| Crystal | Symmetry | Case | Functional | Calculated maximum gap around the Fermi energy [eV] | Calculated energy of the lowest unoccupied state relative to the highest occupied state [eV] |
|---|---|---|---|---|---|
| InGaTe3 | P1 | Ga_In^0 defect, supercell size: 30 atoms | RS-DDH | 1.013 | 1.013 |
| CdZn7S8 | Pm | Se_S defect (site 6 of 8), 1 out of 16 | PBE0 | 3.592 | 3.592 |